Simulation summary

When tetragonal Mn7PdN2 (P4/mmm) is calculated with DFT-PBEsol (remark: doubtful), the density of states within about 0.4 eV of the Fermi level is 0.957 states/eV per atom, the spin polarisation near the Fermi level is -20.09 % and the largest spin moment on one atom is 2.894 μB.

When an Y substitutional on Ag (Y_Ag) in L1₂-ordered Pt3Ag (1-in-8 replacement) is calculated with r2SCAN+SOC, the density of states within about 0.4 eV of the Fermi level is 0.859 states/eV per atom.

We ran DFT-PBEsol on rhombohedral Ga4BAs4Sb (R3m) and found that its shear modulus (Hill average) is 39.36 GPa, its Young's modulus (Hill average) is 99.38 GPa, its elastic constant C11 is 119.7 GPa, its elastic constant C12 is 45.63 GPa, its elastic constant C13 is 36.11 GPa and its elastic constant C33 is 154.0 GPa.

We ran HSE12s on a (010)-oriented surface of monoclinic Ba2Au6AgZn (C2/m) (10.3 Å slab) (remark: doubtful: it includes the strain energy of another functional's geometry) and found that its surface energy is 0.59 J/m².

When tetragonal Cd3SnSe4 (I-42m) is calculated with DFT (r2SCAN), the lattice constant a is 6.300 Å and the lattice constant c is 12.51 Å.

When a (11-20)-oriented surface of rhombohedral ordered MgS0.5Te0.5 (R3m) (12.8 Å slab) is calculated with PET-MAD-S 1.6+D3(BJ) (machine-learned potential), the surface energy is 0.47 J/m².

We ran r2SCAN+SOC on the (010) surface of Ti3Mo2Pt (Cmmm) (13.2 Å film) (remark: doubtful: it includes the strain energy of another functional's geometry) and found that its surface energy is 2.26 J/m².

We ran N12 on Sc4IrCu2Zn (R-3m) and found that its density of states within about 0.2 eV of the Fermi level is 0.715 states/eV per atom.